Computed values

Q: What does DFT (r2SCAN) give for a manganese-on-copper substitution in copper dialuminide (space group I4/mcm, No. 140) (structure: θ phase, supercell size: 96 sites)?
A: The highest principal value of the elastic dipole tensor is 2.3 eV.